Si–O bond cleavage in Si(OSiH<sub>3</sub>)(OH)<sub>2</sub>-OSiH<sub>3</sub> (SiO<sub>2</sub> cluster model) by HF<sub>2</sub>⁻ and NH<sub>4</sub>⁺ in aqueous solution, associative mechanism, 3 additional explicit waters, preformed etchant complex at 1 mol/L by ωB97M-V/C-PCM//B3LYP-D4 (remark: this method missed its lab check; the change with temperature is unreliable) → log10 of the pseudo-first-order Eyring rate constant per bond in s⁻¹ at 80 °C and 1 mol/L preassociated etchant 3.0
amorphous In-Ga-Zn oxide (In:Ga:Zn = 2:1:2), O atom (bonded to 3 In and 1 Ga at 1.89 to 2.28 Å), defect-free, quenched sample 3 by DFT-r2SCAN (remark: such values missed their lab check; a learned potential made the glass) → ¹⁷O C_Q 2.11 MHz, asymmetry η<sub>Q</sub> of the quadrupole coupling tensor 0.83